{"formula": "CuIrGeS4", "sg": "Imma", "case": "neutral Ge vacancy, 28-atom cell, from the pure elements", "xc": "SOGGA11", "energy of formation [eV]": 3.92}
{"formula": "Pb6SnSe4Te3", "sg": "Cm", "case": "neutral Te vacancy (site 3 of 3), 42-atom cell, from the pure elements", "xc": "PBEsol", "energy of formation [eV]": 2.06}